DFT results

compound, case, method, remark, initial-state O 1s binding energy relative to the average for oxygen in the defect-free film [eV], initial-state ΔBE(O 1s) vs. the same atom without the defect [eV]
amorphous InGaZnO4 (cooled at 270 K/ps), "O atom (bonded to 2 In and 2 Zn; 2.56 Å from the defect) at interstitial H (charge +1; as a hydroxyl; nearest metals In at 2.6 Å, In at 2.7 Å, In at 2.8 Å, Ga at 2.8 Å and Zn at 2.9 Å)", r2SCAN, "not checked against measurements; a learned potential made the glass; includes a lasting rearrangement of the glass; without the cell's charged background, about 0.2 eV higher per unit of positive charge; with the core hole its sign may differ", -0.23, -0.02